compound	functional	remark	result
H-occupied O vacancy in amorphous In-W oxide with In:W = 14:1	HSE06 (relaxed in HSE06)	a learned potential made the glass; not checked against measurements; only 4 of 12 sites gave a value	σ(ΔE) over sites per H for vacancy filling from H$_2$(g), q$_{empty}$ = 0, q$_{filled}$ = +1, E$_F$ = E$_{CBM}$ 0.49 eV
one H atom captured in an O vacancy in a-InGaSnO_x (In:Ga:Sn = 4:1:1)	HSE06	a learned potential made the glass; not checked against measurements	σ(ΔE) over sites per H for vacancy filling from H$_2$(g), q$_{empty}$ = 0, q$_{filled}$ = +1, E$_F$ = E$_{CBM}$ 0.38 eV; σ(ΔE) over sites per H for vacancy filling from H$_2$(g), q$_{empty}$ = +2, q$_{filled}$ = +1, E$_F$ = E$_{CBM}$ 0.42 eV